Within r²SCAN+rVV10, the (100) surface of PbGe13O28 (Cmmm) is found to have an E_vac − E_VBM (semilocal DFT) of 8.09 eV and an electron affinity E_ea calculated with a semilocal XC functional of 6.26 eV. Within HSE06, monoclinic BeGa2O4 (No. 11) is found to have a calculated minimum vertical gap between the valence and conduction bands of 4.84 eV. Within HSE06+D3, monoclinic ordered CuAlSe0.5S1.5 (No. 6) is found to have a calculated minimum vertical gap between the valence and conduction bands of 2.91 eV and a crystallographic density D_x of 3.96 g/cm³. Within VASP (PBE), a 2:1 CN:As mixed monolayer on the carbon face of cubic (3C) SiC(111) strained by −3% is found to have an E_graft of 0.606 eV per site, an ionisation potential I_p of 9.42 eV and an electron affinity χ_s of 8.30 eV. cubic TiVTc2 (No. 225) was studied in r²SCAN+rVV10, where its ΔE_f equals -0.50 eV/atom. Within golden rule with model ε(q) on k·p from HSE with spin-orbit coupling, exact exchange interpolated by composition, GaIn3As3P (ε = +2%) is found to have a log10 of the direct electron-electron-hole Auger recombination coefficient of -28.43 cm⁶/s. hexagonal Ir3Sn3B (No. 189) was studied in r2SCAN, where its net magnetic moment μ equals 0.00 Bohr magnetons per atom. Within r2SCAN, hexagonal TbNi3B2 (No. 191) is found to have a crystallographic density D_x of 8.93 g/cm³, a formation energy ΔE_cp relative to the most competing phases of 76 meV/atom and a N(E_F) of 0.63 per eV per atom.